Computed values

a beta-Si3N4(0001) slab (film thickness 5.8 Å) was studied in LDA, where its VBM depth below vacuum equals 6.5 eV.
tungsten gallium sulfide (W4GaS8) in F-43m, no. 216 was studied in PW91, where its theoretical band gap Eg equals 0.0 eV.
Within PBEsol, intermetallic PtCd2 in Fm-3m, no. 225 is found to have a unit-cell edge length a of 6.339 Å, a mass density of 10.95 g/cc, a ⟨dNN⟩ of 2.745 Å and a mean separation ⟨d⟩ between cadmium and its 4 closest neighbors of 2.745 Å.
magnesium zinc oxide (Mg5ZnO6) in P31m, no. 157 was studied in PBE0@PBE, where its theoretical largest Eg near the Fermi energy equals 5.465 eV and its theoretical E_gap (HOMO-LUMO) equals 5.465 eV.
Within SCAN, Sn_{Mg} (site 2 of 7) in intermetallic BaMg14Ga in Amm2, no. 38 (doped with 7.14% tin) is found to have a DOS within ~0.4 eV of EF of 0.452 states/eV per atom.
A two-dimensional (2D) nanosheet of cadmium chloride (CdCl2) in R-3m, no. 166 (2 layers thick) was studied in rev-vdW-DF2, where its electron effective mass equals 0.40 m₀.
Cl_{Se} in Hf2ZrS5Se in P3m1, no. 156 (site fraction 1/4) was studied in LDA (remark: doubtful), where its M_tot per cell equals 0.044 μB and its maximum spin magnetic moment on a single atom equals 0.005 μB.
Within r²SCAN, an intermetallic CuZn(11-20) slab in R-3m, no. 166 (film thickness 5.3 Å) is found to have a work function Φ of 4.3 eV.
Within MACE-MPA-0+D3(BJ) (machine-learned potential), a two-dimensional (2D) nanosheet of tungsten molybdenum sulfide (WMo2S6) in Cm, no. 8 (1 ML) is found to have a formation energy of -0.9 eV/atom.
Within PBEsol, bcc Fe is found to have a DOS within ~0.4 eV of EF of 0.929 states/eV per atom, a spin polarization P close to the Fermi level of 35.74 % and a maximum spin magnetic moment on a single atom of 2.129 μB. Experiment gives Fe (Im-3m) an ordered moment of 2.2 μB (for Fe, polarized neutron diffraction).
A sheet of Sb2STe2 in R3m (2 layers) was studied in PBE+D3(BJ) (remark: doubtful), where its electron affinity (EA) equals 5.3 eV.
V_{Pb}^× in PbSnSSe in Pmm2, no. 25 (32-atom cell, chemical potentials of the pure elements) was studied in PET-OMAD-S (machine-learned potential), where its formation enthalpy equals 1.2 eV.
Ti_{Ni}^× in titanium nickel silicide (TiNiSi2) in Pmmn, no. 59 (32-atom cell, chemical potentials of the pure elements) was studied in PBE (remark: doubtful: it includes the strain energy of another functional's geometry), where its formation enthalpy equals 0.7 eV.
Within AM05, intermetallic BaGa2Au3 in P-3m1, no. 164 (remark: doubtful: it includes the strain energy of another functional's geometry) is found to have a formation energy of -0.5 eV/atom.
intermetallic RuCo2 in P-3m1, no. 164 was studied in PBEsol (remark: not the ground state), where its DOS within ~0.4 eV of EF equals 1.436 states/eV per atom, its spin polarization P close to the Fermi level equals -20.27 % and its maximum spin magnetic moment on a single atom equals 1.334 μB.
Within PBEsol, PbSi2N4 in R3m, no. 160 is found to have an average volume per atom of 11 Å³ per atom.
Within PBEsol, NaPF6 in R-3, no. 148 is found to have a unit-cell edge length a of 5.172 Å and a unit-cell edge length c of 13.76 Å.
a Zr2TaC2N(001) slab in I4/mmm, no. 139 (film thickness 13.7 Å) was studied in PBEsol, where its γ_surf equals 1.9 J m⁻².
A two-dimensional (2D) nanosheet of CrSeTe in P3m1, no. 156 (2 layers thick) was studied in PBEsol, where its net magnetic moment μ equals 0.8 μB per atom.
V_{Pd}^× in hafnium palladium silicide (HfPdSi) in Pnma, no. 62 (cell size N_atoms = 24) was studied in PBE, where its theoretical E_gap (HOMO-LUMO) equals 0.000 eV.
The (100) surface of cristobalite-type AlPO4 in I-4 (10.2 Å film) was studied in MACE-MPA-0 (machine-learned potential), where its γ_surf equals 1.1 J m⁻².
cubic perovskite ScRh3B was studied in PBEsol, where its DOS within ~0.4 eV of EF equals 0.513 states/eV per atom.
The (010) surface of VCoCu in Imm2 (7.0 Å film) was studied in PBEsol, where its theoretical band gap Eg equals 0.0 eV.
Within PBEsol, Al4GaP4Sb in Cm, no. 8 (remark: doubtful: it includes the strain energy of another functional's geometry) is found to have a formation energy of -0.4 eV/atom.
The (001) surface of α-cristobalite SiO2 in P43212 (5.3 Å film) was studied in PBE, where its electron affinity (EA) equals 4.7 eV. As measured, SiO2 (phase not stated) has an electron affinity of 0.9 eV.
A film, in (110) orientation, of indium antimonide (InSb) (thickness t ≈ 9 Å) was studied in PBEsol+D3, where its electron affinity (EA) equals 3.9 eV.
A (001)-oriented surface of ytterbium silicide (YbSi) in Cmcm, no. 63 (film thickness 5.8 Å) was studied in r²SCAN (remark: doubtful: two programs disagree under PBEsol), where its DOS within ~0.2 eV of EF equals 1.051 states/eV per atom.
The (001) surface of Sr2CuO4 in I4/mmm (18.6 Å film) was studied in PBE, where its ⟨dNN⟩ equals 2.117 Å, its slab thickness between the outermost nuclei equals 16.30 Å and its smallest interatomic separation equals 1.946 Å.
Within PBEsol, Si_{W}^× (site 1 of 2) in WSiC2 in P3m1, no. 156 (cell size N_atoms = 32) is found to have a mean outward relaxation of the nearest neighbours around the defect of -0.222 Å and a maximum host-atom displacement Δr_max of 0.268 Å.
As_{S} in PaSO in F-43m, no. 216 (site fraction 1/8) was studied in optB88-vdW (remark: doubtful: it includes the strain energy of another functional's geometry), where its energy of substitution equals 2.3 eV.
Within EAM (force field), an eta2-AlCu(100) slab in C2/m, no. 12 (film thickness 10.8 Å) is found to have a γ_surf of 1.6 J m⁻².
Mo3S4Se2 in Cm, no. 8 was studied in PBE+D3(BJ) (remark: doubtful), where its electron effective mass equals 0.61 m₀.